Calculated properties

According to r2SCAN, AlReSi (P4/nmm) has an atomic volume of 13.5 Å3/atom.
According to VASP (PBE+U), Be–O in 10 nm of Ga17In19N36 has a defect level above the VBM of 0.1694 eV.
At the PBE with harmonic solubility and trapping level, H in Cu with 10 ppm Ti at 260 °C shows a log10 of the apparent Sieverts constant in mol m⁻³ Pa^(−1/2) of -4.77.
According to PBE, CsCl-type RhSc has a D_calc of 7.29 g cm⁻³, a decomposition energy (negative if stable) of -285 meV/atom, a cohesive energy E_c of 5.93 eV/atom and a D(E_F) of 0.31 per eV per atom.
According to r2SCAN, Si: silicon with 1 B and 3 N added, and 3 Si removed, structure 2f87d0 has an E − E_start of -0.89 eV.
According to vdW-DF-cx, Br6ClHf2 (C2/m) has a D_calc of 5.31 g cm⁻³ and a decomposition energy (negative if stable) of 27 meV/atom.
At the the study of doping limits (r²SCAN+rVV10, against HSE06's band edges) level, zinc-blende MgSe (F-43m) shows a p-type Fermi level limit above E_v of 0.36 eV and an n-type dopability limit below the conduction-band minimum (CBM) of -0.71 eV.
According to PBE, CoO2 (P-3m1) has a magnetization M of 0.00 Bohr magnetons per atom.